Calculated properties

| formula | system | method | remark | theoretical band gap of the undoped host [eV] |
|---|---|---|---|---|
| 4H-SiC (P63mc) doped with lead to 1.3×10²¹ cm⁻³ (2.78% of the silicon sites) | periodic supercell, dopant charge state q = 0, h site next to 4 C, undoped r2SCAN cell parameters, site point group 3m, SOC not included | HSE06 on r2SCAN geometries | not checked against measurements | 3.137 |